r2SCAN+rVV10 gives ZrCl4 adsorbed on a full inhibitor layer of aniline (bound by aniline → C6H6N* + ½ H2; 2.7 per nm²), less one molecule per cell, on bare W(110) surface (1.48 nm² supercell) (remark: not checked against measurements) a molecular adsorption energy (negative if bound) of -3.05 eV. r2SCAN+rVV10 predicts that (cyclopentadienyl)tris(dimethylamido)hafnium adsorbed on a full inhibitor layer of (dimethylamino)dimethyl(octyl)silane (bound by SiMe2(nOct)(NMe2) + H* → SiC10H23* + C2H7N; 2.8 per nm²), less one molecule per cell, on amorphous SiO2 surface bearing 4.1 OH groups per nm² (1.45 nm² supercell) (remark: not checked against measurements; a better pose may have been missed; one patch of a glass that a learned potential made; the reference layer relaxed to a lower form; the slab has a lower form) has a molecular adsorption energy (negative if bound) of -0.84 eV.